Ta2NbVC3 (space group Cm), on the lattice of Ta2HfVC3 by r²SCAN -> reflectivity at 589 nm 52.98 %, n at 589 nm 3.675, absorption index k at 589 nm 3.067, n at 193 nm 2.081, absorption index k at 193 nm 2.189
As2 Ga4 N1 Sb1 (space group #160), on the lattice of In4NAs2Sb by HSE -> calculated band gap 0.00 eV